Calculated properties

| Formula | Theory | Remark | Result |
|---|---|---|---|
| the reaction MoO2Br* → MoOBr* + O* on Mo(110) | optB88-vdW//rev-vdW-DF2 | this method puts whole depositions too far uphill | energy change of the surface reaction, each species adsorbed on its own -0.65 eV |
| decomposition of surface-bound CHCHCH to surface-bound C2H2 and CH on silicon-terminated tetragonal MoSi2(112) | r²SCAN+rVV10//rev-vdW-DF2 | the same calculation in rev-vdW-DF2 missed its lab check; the surface itself rearranges | E_a from the adsorbed reactant 1.17 eV |